We ran DFT-HSE06 on the (010) surface of HgZn2Se3 (Cc) (HgZnSe-terminated, with Se beneath, from the bulk band edges) and found that its VBM depth below vacuum is 6.15 eV.
When the (10-11) surface of B6P (R-3m) (ending in P over B, from the bulk band edges) is calculated with DFT-HSE06, the electron affinity (EA) is 3.87 eV.
When the (110) surface of Po (Pm-3m) (Po-terminated, with Po beneath) is calculated with r2SCAN+rVV10, the azimuthally averaged tensile surface stress is 0.6 N/m.
We ran r2SCAN with HSE06 band edges on a substitutional germanium impurity at the arsenic site in Mg3As2 (Ia-3) (8a position with (x, y, z) = (0, 0, 0)) and found that its (0/-) acceptor level above the valence band is 0.83 eV and its (0/-) acceptor level below the conduction band is 1.22 eV.
When a substitutional fluorine impurity at the tellurium site in Cu2CdGeTe3S (Cm) (2a position with (x, y, z) = (0.63, 0, 0.19)) is calculated with DD-RSH-CAM, the (+/-) transition level above the valence band is 0.76 eV and the (+/-) transition level below the conduction band is 0.13 eV.
We ran r2SCAN+rVV10 on the (001) surface of C22H18CuLu2N2O18 (P-1) (ending in H (out of HO) over O (out of HO) and CO) and found that its azimuthally averaged tensile surface stress is 0.1 N/m.
When the (001) surface of chalcopyrite MgGeSb2 (terminated by a half-occupied layer of Sb, with MgGe beneath) is calculated with r2SCAN+rVV10, the outward relaxation of surface Sb atoms relative to the slab center is 0.15 Å.
When the (001) surface of Mn3Al2B2 (Cmmm) (ending in Al2B2 over 3 Mn) is calculated with DFT-r2SCAN, the WF is 4.69 eV.
When Be on B's site next to N on B's site in h-BN (P63/mmc) is calculated with DFT-HSE06, the (+/0) donor level above the valence band is 1.52 eV, the (+/0) donor level below the conduction band is 4.03 eV, the (0/-) acceptor level above the valence band is 3.28 eV and the (0/-) acceptor level below the conduction band is 2.27 eV.
We ran DFT-r2SCAN on the (100) surface of Ag3FeF8 (P1) (terminated by 4 F, with Ag2Fe beneath, from the bulk band edges) and found that its electron affinity (EA) is 8.22 eV.
When a random alloy of V3Si0.75Ga0.25 (Pm-3n) is calculated with DFT-r2SCAN, the formation energy per atom is -0.44 eV/atom.
When the (11-20) surface of V3AsTe3 (P6_3/m) (terminated by a half-occupied layer of As, with V beneath) is calculated with DFT-r2SCAN, the outward relaxation of surface As atoms relative to the slab center is -0.22 Å.
When the (011) surface of CeYbS3 (Cmcm) (ending in S over S, S and Ce2Yb2) is calculated with DFT-r2SCAN, the WF is 5.61 eV.
When a neutral molybdenum vacancy in tetragonal SrMoO4 (Mo-rich regime) is calculated with DFT-r2SCAN, the energy of formation is 12.76 eV.
We ran r2SCAN+rVV10 with HSE06 band edges on a substitutional nitrogen impurity at the oxygen site in RuC4O4 (Ibam) (8j site at (0.09, 0.4, 0), most favorable growth conditions for the defect) (remark: further charges may be stable) and found that its ΔE_f(q = 0) with the Fermi energy at the VBM is 1.76 eV and its ΔE_f(q = -1) with the Fermi energy at the VBM is 2.76 eV.
When a substitutional lithium impurity at the zinc site in monoclinic Sr2ZnWO6 is calculated with r2SCAN with HSE06 band edges (remark: The perfect crystal gains by a distortion that a defect or a carrier set off in another calculation, so it is probably unstable at 0 K, and these numbers are for the undistorted form), the unpaired electron number in the q = +2 state is 1, the unpaired electron number in the q = +1 state is 0.00 and the unpaired electron number in the q = -1 state is 0.00.